| Compound | System | Theory | Remark | Smallest-magnitude principal value of the ³³S hyperfine tensor [MHz] | ³³S A-tensor eigenvalue with the middle absolute value [MHz] | Sulfur-33 hyperfine interaction principal value of greatest magnitude [MHz] |
|---|---|---|---|---|---|---|
| 4H-SiC | S_C–V_Si, 4H polytype, charge 0, spin 1, on the hexagonal site of C and the hexagonal site of Si, about Cs symmetry, nucleus: S with 3 Si at 2.16 to 2.17 Å, part of the defect, 3.04 Å from the atom with the most spin | HSE06 | the isotropic part lacks core polarization | -7.48 | -8.11 | -8.22 |
| m-HfO2 | Ca_Hf–S_O, charge -1, spin 1/2, on the O site with 3 Hf at a mean 2.08 Å, about C1 symmetry, nucleus: S with 2 O at 2.35 to 2.57 Å, 3 Hf at 2.43 to 2.75 Å and 1 Ca at 2.90 Å, part of the defect and with the most spin | HSE06 | this charge is never the stable one; the isotropic part lacks core polarization | -35.1 | -35.6 | 153 |